Computed values

Crystal & Functional & Remark & Log10 of an upper bound on the high-pressure rate constant in s⁻¹ (200 °C) & Log10 of an upper bound on the high-pressure rate constant in s⁻¹ (300 °C) & Log10 of an upper bound on the high-pressure rate constant in s⁻¹ (400 °C) \\
\hline
gas-phase reaction [AgMe]2 → 2 AgMe & a collision-limit estimate on PBE0-D3(BJ) & not checked against measurements & 7.4 & 8.8 & 9.8 \\
gas-phase reaction AlH2Cl → AlH2 + Cl & a collision-limit estimate on PBE0-D3(BJ) & not checked against measurements & -37.5 & -28.1 & -21.5 \\
gas-phase reaction TeMe(NH2) → TeMe + NH2 & a collision-limit estimate on ωB97M(2)//PBE0-D3(BJ) & not checked against measurements; spin-orbit coupling is treated only roughly & -7.1 & -2.8 & 0.2 \\
gas-phase reaction PbCl → Pb + Cl & a collision-limit estimate on ωB97M(2)//PBE0-D3(BJ) & not checked against measurements; spin-orbit coupling is treated only roughly & -19.6 & -13.8 & -9.7 \\